We ran transition-state theory on rev-vdW-DF2//r2SCAN+rVV10 (no better than guessing on published processes) on the initial uptake of trichloro(cyclopentadienyl)hafnium with no inhibitor on pair of bare Cu(111) and, as its reference, amorphous TiO2 with 4.1 OH/nm² (precursor pressure of 10 Pa) (remark: this method missed its lab check on sticking probabilities; first steps on ideal surfaces, not a film's selectivity; one patch of a glass that a learned potential made; the limits are for a further step that takes 1 s or no time; this approach missed its lab check on selectivity) and found that its lower limit of log10 of the uptake-rate ratio Cu(111)/TiO2 at 150 °C is -9.6, its lower limit of log10 of the uptake-rate ratio Cu(111)/TiO2 at 250 °C is -11.2, its lower limit of log10 of the uptake-rate ratio Cu(111)/TiO2 at 350 °C is -12.1, its upper end of the range of log10(rate on Cu(111) / rate on TiO2) for uptake at 150 °C is -0.1, its upper end of the range of log10(rate on Cu(111) / rate on TiO2) for uptake at 250 °C is -0.6 and its upper end of the range of log10(rate on Cu(111) / rate on TiO2) for uptake at 350 °C is -1.2.